When H5Ti4 [P-42m, no. 111] (+1.5% (001) biaxial strain) is calculated with PBEsol, the volume is 9 Å³ per atom.